According to r²SCAN+rVV10, the F-43m ZnS(100)/I4_1/a SrWO4(001) interface has a work of separation of 0.831 J/m², a shortest distance across of 2.16 Å and an interface dipole of 0.975 eV.

At the r²SCAN+rVV10 level, P63/mmc Pm(0001) on P63mc AlN(0001)A, fit 2 (remark: this method failed a lab check: work of separation) shows a work of separation of 3.20 J/m².

According to r²SCAN+rVV10, the P4_2/mnm MgF2(100)/Pmn2_1 Te2SO7(010) interface has a work of separation of 0.311 J/m², a shortest distance across of 2.09 Å and an interface dipole of 1.02 eV.

According to r²SCAN+rVV10, the Fm-3m MnS(100)/P2_1/c La2SiO5(100) interface has a work of separation of 0.984 J/m², a shortest distance across of 2.05 Å and an interface dipole of 1.67 eV.